Calculated properties

Within SCAN+rVV10, Zr2MnFeIr2Al2 (space group P-4m2, no. 115) (remark: doubtful: it includes the strain energy of another functional's geometry) is found to have a formation enthalpy of -0.75 eV atom⁻¹.

VCu2 (space group Immm) was studied in DFT-LDA, where its density of states within about 0.2 eV of the Fermi energy equals 0.768 states/eV per atom and its Fermi-surface average of vF equals 2.560 10⁵ m/s.

Within GW (G0W0@HSE06), ZrSeTe (space group I212121, no. 24) (uniaxially strained by +1% along [010], zero transverse strain) is found to have a computed bandgap of 2.30 eV.

Ti3Mo (space group Cmcm) was studied in PET-MAD-S 1.6 (machine-learned potential) (remark: doubtful: it relaxed to a cell whose proportions differ from the given one's by over 8%), where its lowest q = 0 optical phonon frequency ν_opt (minus sign if imaginary) equals 109.1 cm-1.

Within MS-PBEl, RhAgCuAl5 (space group P3m1, no. 156) is found to have a density of states within about 0.2 eV of the Fermi energy of 0.339 states/eV per atom.

Within HSE, Ti2TaNbCu2Al10 (space group I4/mmm, no. 139) is found to have a formation enthalpy of -0.28 eV atom⁻¹.

ZrRuCoGa (space group F-43m, no. 216) was studied in HSEsol (remark: doubtful), where its computed minimum vertical band gap equals 0.372 eV.

Within r²SCAN, B5N3As2 (space group Cm) (-2% biaxial strain in the (001) plane) is found to have a maximum first-shell As–neighbour separation r_max of 2.068 Å and a (001) out-of-plane strain of 0.865 %.

Co6In5Al (space group Cmmm) was studied in MACE-MPA-0 (machine-learned potential), where its atomic volume equals 14.7 Å³ per atom.

Cd4MnPd5 (space group P4/mmm, no. 123) (ferromagnetic (100) planes stacked antiferromagnetically) was studied in HSE, where its computed bandgap equals 0.00 eV.

C8H6Br2N2 (space group Pca21) was studied in rVV10, where its K0 equals 13 GPa.

Within r²SCAN, Y3Au4As4 (space group Immm, no. 71) is found to have a D_calc of 9.449 g/cc, an average nearest-neighbor distance of 2.683 Å, a length of lattice vector a of 3.867 Å, a lattice constant b of 3.995 Å, a cell length c of 30.81 Å and an average distance from the Au site to its first coordination shell of 2.692 Å.

Within r²SCAN, Al2TaNbO8 (space group Cm, no. 8) ((100) plane strained biaxially by -3%) is found to have an atomic volume of 11.4 Å³ per atom.

L12 Fe3Ga (space group Pm-3m, no. 221) (ε_[111] = -2.25%, uniaxial) was studied in r2SCAN+rVV10, where its magnetic moment per atom equals 1.80 μB per atom.

Within GGA-PBEsol, ZnWSe4 (space group Pnc2, no. 30) is found to have a D_calc of 7.479 g/cc and an average nearest-neighbor distance of 2.487 Å.

Within AM05, Pt3Zn4 (space group R-3m, no. 166) is found to have a computed bandgap of 0.00 eV.

Within PET-MAD-S 1.6 (machine-learned potential), SrLaF5 (space group C2/c, no. 15) (remark: without LO-TO splitting) is found to have a highest Γ-point phonon frequency of 414 cm-1.

Within GGA-PBEsol, PbCd2S3 (space group P3m1, no. 156) is found to have a directionally averaged hole effective mass (harmonic mean) of 0.798 m_0.

Gd2Ni8SnGe (space group Immm, no. 71) was studied in GGA-PBEsol, where its density of states within about 0.4 eV of the Fermi energy equals 0.733 states/eV per atom, its spin polarisation of the electronic states near the Fermi level equals 0.67 % and its largest local magnetic moment (spin contribution) equals 6.955 μ_B.

Zn4SSe2Te (space group Pmm2, no. 25) (P = 4 GPa) was studied in GGA-PBEsol (remark: doubtful: the k-mesh, or the interpolation on it, may be too coarse), where its static dielectric constant equals 10.0.

Within GGA-PBEsol, TiInF6 (space group R-3m, no. 166) is found to have a lowest q = 0 optical phonon frequency ν_opt (minus sign if imaginary) of -102.6 cm-1.

Within SG4, GaAlPSb (space group Pmc21, no. 26) is found to have a formation enthalpy of -0.19 eV atom⁻¹.

Within PET-OMat-S+D3(BJ) (machine-learned potential), alpha-cristobalite silicon(IV) oxide (space group P41212, no. 92) (+4.5% shear, axes [001] and [100]) is found to have an E_strain of 5.968 meV/atom and a stress in shear of 3.065 GPa.

ordered ZnSe0.125Te0.875 (space group Pmm2, no. 25) was studied in PET-OMat-S+D3(BJ) (machine-learned potential), where its K0 equals 50 GPa.